With r2SCAN ΔSCF on r2SCAN+rVV10 geometries, we obtain for a surface Ru atom (bonded to 9 Ru, and to Si of the adsorbate; level with the adsorbate-free surface's top heavy atom) beside the adsorbed product of the step SiCl4 → SiCl3* + Cl* on clean (0001) surface of ruthenium (surface coverage 0.99 nm⁻²) (remark: its lab check passed, but had no case like this; the product may have lower forms) a Ru 3d5/2 BE (vs. EF, one-point calibration to experiment) of 279.69 eV, a Ru 3d5/2 chemical shift referenced to the substrate's own Ru 3d5/2 line of -0.31 eV, a Ru 3d5/2 XPS shift due to initial-state effects, measured from the substrate's own peak of -0.39 eV and a relaxation contribution to the Ru 3d5/2 chemical shift with respect to the substrate peak of 0.08 eV.